According to harmonic transition-state theory on optB88-vdW//rev-vdW-DF2, the decomposition of surface-bound MoOCl3 to surface-bound MoCl3 and O on Mo(110) with 10.7 coadsorbed CO per nm² (1.12 nm² of surface per periodic cell) (remark: the same calculation in rev-vdW-DF2 missed its lab check on clean surfaces' barriers; an adsorbed state may be short-lived; it may split as it lands; the saddle has no imaginary mode on a rigid slab; an earlier saddle may be higher; may be too fast, as any rise to the separated fragments isn't counted) has a log10 of the forward rate constant in s⁻¹ (200 °C) of 11.3, a log10 of the forward rate constant in s⁻¹ (300 °C) of 11.5 and a log10 of the forward rate constant in s⁻¹ (400 °C) of 11.6.

According to harmonic transition-state theory on optB88-vdW//rev-vdW-DF2, the step Ir(CH2CHCH2)* + H* ⟶ CH3CHCH2* + Ir* on the Ir(100) slab (remark: the same calculation in rev-vdW-DF2 missed its lab check on barriers; the saddle is only one stage's, and another may be higher; DFT didn't follow the whole path; an earlier saddle may be higher) has a log10 of the forward rate constant in s⁻¹ (200 °C, per site at unit coverages) of 0.6, a log10 of the forward rate constant in s⁻¹ (300 °C, per site at unit coverages) of 2.7, a log10 of the forward rate constant in s⁻¹ (400 °C, per site at unit coverages) of 4.2 and a log10 of the backward rate constant in s⁻¹ (300 °C, per site at unit coverages) of 7.0.

At the harmonic transition-state theory on optB88-vdW//rev-vdW-DF2 level, the reaction Si2H6* → 2 SiH3* on Rh(111) precovered with 1.3 hfac per nm² (1.57 nm² cell, hfac: hexafluoroacetylacetonate) (remark: the same calculation in rev-vdW-DF2 missed its lab check on clean surfaces' barriers; it may split as it lands; the path may rise further; only an estimate, as no saddle converged; further bonds break past the saddle) shows a log10 of the forward rate constant in s⁻¹ (200 °C) of 10.4, a log10 of the forward rate constant in s⁻¹ (300 °C) of 10.6 and a log10 of the forward rate constant in s⁻¹ (400 °C) of 10.6.

According to harmonic transition-state theory on RPBE//rev-vdW-DF2, the reaction Ru(dmpd)2* → Ru(CH3C(CH)CHC(CH2)CH3)(dmpd)* + H* on Ru(0001) precovered with 3.8 NH per nm² (1.59 nm² cell, dmpd: 2,4-dimethylpentadienyl) (remark: may be too fast, as any rise to the separated fragments isn't counted; the reactant is unbound in this method, so this means little) has a log10 of the forward rate constant in s⁻¹ (200 °C) of 11.0, a log10 of the forward rate constant in s⁻¹ (300 °C) of 11.5 and a log10 of the forward rate constant in s⁻¹ (400 °C) of 11.9.

According to harmonic transition-state theory on optB88-vdW//rev-vdW-DF2, the reaction SiI3N(C(CH3)(NCH3))(CH3)* → Me-amd* + SiI3* on Ni/Si-terminated NiSi(010) (axes b < a < c) (Me-amd: N,N'-dimethylacetamidinate) (remark: the same calculation in rev-vdW-DF2 missed its lab check on barriers; a lower, chelated state may have been missed; the path may rise further; only an estimate, as no saddle converged; further bonds break past the saddle) has a log10 of the forward rate constant in s⁻¹ (200 °C) of 8.3, a log10 of the forward rate constant in s⁻¹ (300 °C) of 9.1 and a log10 of the forward rate constant in s⁻¹ (400 °C) of 9.6.

At the harmonic transition-state theory on RPBE//rev-vdW-DF2 level, the reaction AlH(Me-amd)* → Al(Me-amd)* + H* on Al/Cu-terminated θ-CuAl2(101) (Me-amd: N,N'-dimethylacetamidinate) shows a log10 of the forward rate constant in s⁻¹ (200 °C) of 11.1, a log10 of the forward rate constant in s⁻¹ (300 °C) of 11.3, a log10 of the forward rate constant in s⁻¹ (400 °C) of 11.5 and a log10 of the backward rate constant in s⁻¹ (300 °C, per site at unit coverages) of 9.7.

According to harmonic transition-state theory on RPBE//rev-vdW-DF2, the reaction Al(N(CH3)2)2(Cp)* → Al(N(CH3)2)(Cp)* + N(CH3)2* on Al-terminated D023-ZrAl3(110) has a log10 of the forward rate constant in s⁻¹ (200 °C) of 9.8, a log10 of the forward rate constant in s⁻¹ (300 °C) of 10.5, a log10 of the forward rate constant in s⁻¹ (400 °C) of 10.9, a log10 of the backward rate constant in s⁻¹ (300 °C, per site at unit coverages) of 1.6 and a log10 of the reaction probability per collision from the gas (300 °C) of -1.6.

At the harmonic transition-state theory on rev-vdW-DF2 level, AlH(CH3)2(ads) → Al(CH3)2(ads) + H(ads) on RuAl(100) (Al termination, Ru precoverage 22.3 nm⁻²) (1.07 nm² of surface per periodic cell) (remark: this method missed its lab check on clean surfaces' barriers; a bond is so stretched that an adsorbate may be little more than its pieces; the program warned about an electronic state; an adsorbed state may be short-lived; it may split as it lands; the layer has a lower arrangement that the search missed; the layer is metastable) shows a log10 of the forward rate constant in s⁻¹ (200 °C) of 13.0, a log10 of the forward rate constant in s⁻¹ (300 °C) of 13.1 and a log10 of the forward rate constant in s⁻¹ (400 °C) of 13.1.

According to harmonic transition-state theory on r2SCAN+rVV10//rev-vdW-DF2, the reaction cyclo[C(CH2CH3)CH2CH2CHCH]* → EtCpH* + H* on Al-terminated Ni2Al3(10-11) (EtCpH: 1-ethylcyclopentadiene) (remark: the same calculation in rev-vdW-DF2 missed its lab check on barriers) has a log10 of the forward rate constant in s⁻¹ (200 °C) of 2.1, a log10 of the forward rate constant in s⁻¹ (300 °C) of 4.1, a log10 of the forward rate constant in s⁻¹ (400 °C) of 5.5 and a log10 of the backward rate constant in s⁻¹ (300 °C, per site at unit coverages) of 2.5.